{"formula": "Sc₂Sb(1 0 1)", "sg": "P4/nmm, No. 129", "case": "d_slab = 7.3 Å", "xc": "DFT-LDA", "mean density of states in a window of roughly ±0.2 eV centred on E_F [states/eV per atom]": 1.207}
{"formula": "Sc₂NO(0 0 1)", "sg": "C2/c, No. 15", "case": "d_slab = 8.9 Å", "xc": "WC", "mean density of states in a window of roughly ±0.2 eV centred on E_F [states/eV per atom]": 0.255}